Calculated properties

r2SCAN predicts that TaGe [P2_13, no. 198] has a room-temperature resistivity of 20.0 μΩ·cm. HSE06+SOC gives p-type conduction in Al4CaBaO8 [Imm2, no. 44] (remark: The holes are so heavy that they may hop rather than move in bands, which the calculation assumes) a Seebeck coefficient at 600 K and a carrier concentration of 1e+18 cm⁻³ of 810 μV K⁻¹, a Seebeck coefficient at 600 K and a carrier concentration of 1e+19 cm⁻³ of 612 μV K⁻¹, a Seebeck coefficient at 600 K and a carrier concentration of 1e+20 cm⁻³ of 414 μV K⁻¹ and a Seebeck coefficient at 600 K and a carrier concentration of 1e+21 cm⁻³ of 217 μV K⁻¹. HSE06+SOC predicts that p-type conduction in Al2Mg2Te2S3 [P-3m1, no. 164] has a Seebeck coefficient at 600 K and a carrier concentration of 1e+18 cm⁻³ of 497 μV K⁻¹, a Seebeck coefficient at 600 K and a carrier concentration of 1e+19 cm⁻³ of 301 μV K⁻¹, a Seebeck coefficient at 600 K and a carrier concentration of 1e+20 cm⁻³ of 128 μV K⁻¹ and a Seebeck coefficient at 600 K and a carrier concentration of 1e+21 cm⁻³ of 34 μV K⁻¹. r²SCAN+SOC predicts that AlNb4C3 MAX phase (remark: The undoped crystal's own electrons and holes change the coefficient by 10 μV/K or more up to 10²¹ per cm³ at 300 K, up to 10²¹ at 600 K and up to 10²¹ at 900 K, and the second set's often at heavier doping and lower temperature too. Those values, of which some even have their sign reversed, hang on the overlap, and on giving electrons and holes the same relaxation time. r2SCAN can close a real gap. HSE06 gives these bands no gap) has an intrinsic σ/τ along the a axis at 300 K of 240 ×10¹⁸ per Ω m s, an intrinsic σ/τ along the a axis at 600 K of 240 ×10¹⁸ per Ω m s and an intrinsic σ/τ along the a axis at 900 K of 240 ×10¹⁸ per Ω m s. r²SCAN+U gives BiNiTaO6 [P42nm] (at 300 K) an a-axis lattice thermal conductivity of 8.4 W/(m K), a κL,b of 8.4 W/(m K) and a κL along c of 7.5 W/(m K). HSE06+SOC gives n-type conduction in In4RhCa [Pmma, no. 51] a Seebeck coefficient at 600 K and a carrier concentration of 1e+18 cm⁻³ of 1 μV K⁻¹, a Seebeck coefficient at 600 K and a carrier concentration of 1e+19 cm⁻³ of 1 μV K⁻¹, a Seebeck coefficient at 600 K and a carrier concentration of 1e+20 cm⁻³ of 1 μV K⁻¹ and a Seebeck coefficient at 600 K and a carrier concentration of 1e+21 cm⁻³ of 3 μV K⁻¹. r²SCAN+rVV10 predicts that Ca6Te5 [C2/m, no. 12] has a phonon cutoff frequency of 223 cm^-1, a centroid of the phonon DOS of 125 cm^-1, a ΘD from the first moment of the phonon DOS of 240 K, a largest gap in the vibrational density of states (VDOS) of 0 cm^-1, a zero-point energy (ZPE) of 23.2 meV atom⁻¹ and a cv at 298 K of 0.302 J/(g K). r²SCAN+rVV10 predicts that Mg5CaSb4 [P-3m1, no. 164] has an rms thermal displacement of Ca atoms parallel to c at 298 K of 0.108 angstrom, a r.m.s. amplitude of thermal vibration of Ca transverse to the c-axis at T = 298 K of 0.115 angstrom, an rms thermal displacement of Mg atoms parallel to c at 298 K of 0.125 angstrom, a r.m.s. amplitude of thermal vibration of Mg transverse to the c-axis at T = 298 K of 0.126 angstrom, an rms thermal displacement of Sb atoms parallel to c at 298 K of 0.102 angstrom and a r.m.s. amplitude of thermal vibration of Sb transverse to the c-axis at T = 298 K of 0.108 angstrom. r²SCAN+U predicts that BaCoV2O8 [P-3] (at 300 K) has a force from third-order IFCs as % of that from second-order IFCs at classical thermal displacements of 15, a percentage share of four-phonon interactions in the scattering of heat-conducting phonons of 8 and a Wigner coherence term as a percentage of total κL of 11. r2SCAN predicts that Tm2S3 [R-3c] has a clamped-ion dielectric permittivity ε(∞) of 5.62, an ionic permittivity of 9.20, an optical refractive index of 2.37, a n_max − n_min of 0.016, a normal-incidence reflectance below the band gap of 0.165 and a clamped-ion polarisability of 17.4 Å³ per formula unit. HSE06+SOC gives Ca2As [I4/mmm, no. 139] a S (undoped, 300 K) of -296 μV K⁻¹, a S (undoped, 600 K) of -178 μV K⁻¹ and a S (undoped, 900 K) of -142 μV K⁻¹. PBEsol gives NaCl-type GdTe a current-weighted electron mean free path at 300 K of 6.1 nm and an absolute value of the transport spin polarization of 0.0 %.